Ti at the Σ11 (113)[1-10] symmetric tilt grain boundary in fcc Al, substituting for Al, 7.56 solute atoms per nm²; r2SCAN; closest Ti-Al approach 2.74 angstrom; shortest Ti-Ti contact 2.82 angstrom; extra boundary-normal displacement of the grains compared with the clean boundary (positive = expansion) -0.09 angstrom
InGaZnO4 (space group P2/m), vacancy–N complex (V_{Zn}–N_{O}), Ga and Zn ordered in rows, charge -2, spin 1/2, on the O site with 2 Ga and 2 Zn at a mean 2.03 Å, about Cs symmetry, nucleus: O with 1 Ga at 2.06 Å and 3 In at 2.18 to 2.20 Å, 2.79 Å from the atom with the most spin, mean of 2 alike; r2SCAN on HSE06 geometries; ¹⁷O quadrupole coupling constant -0.68 MHz; Voronoi spin population of the atom 0.023 electrons
ScNi4Sn (space group F-43m), r2SCAN structure; r2SCAN + SOC; product of bulk resistivity and electron mean free path, ρ₀λ, for constant mean free path 15.0 ×10⁻¹⁶ Ω m²
a-Si3N4 with 4.3 NH2/nm² and 4.3 NH/nm², surface N atom (bonded to 3 Si, and to Hf of the adsorbate; 2.1 Å below the adsorbate-free surface's top heavy atom) beside the adsorbed product of the step N-H* + HfCl4 → N-HfCl3* + HCl, areal coverage of 0.86 per square nanometer; r2SCAN on r2SCAN+rVV10 geometries (remark: one small patch, and a learned potential made the glass; the surface is metastable, as it has a lower form; the product may have lower forms); initial-state Bader charge of N (no core hole) -2.28 e; Bader charge on N in the core-hole state, including the charge of the hole -1.72 e